We ran DFT-r2SCAN on Ag2In2Sn [P4/mbm, No. 127] and found that its lattice constant a is 8.232 Å, its cell parameter along the c axis is 3.319 Å, its mass per unit volume is 8.329 g/cm^3, its nearest-neighbor distance averaged over all atoms is 2.945 Å and its minimum distance between any two atoms is 2.853 Å.
When Ba3Hf2O9Zr [P-3m1, No. 164] is calculated with DFT-r2SCAN, the lattice constant a is 5.920 Å and the cell parameter along the c axis is 7.251 Å.